clean Si(100) (p(2×2), buckled dimers), one impact of a neutral 50 eV Ar atom, incident along the normal, aimed at a point 0.1 Å from the middle of the widest gap between the top atoms, on a line that passes 2.00 Å from Si 1.4 Å below the top and 0.10 Å from Si 2.7 Å below the top, slab at 0 K, depths below the host's highest atom, negative above it by r2SCAN molecular dynamics (remark: one trajectory, not a mean) => gain in potential energy (at 651.4 fs) 10.14 eV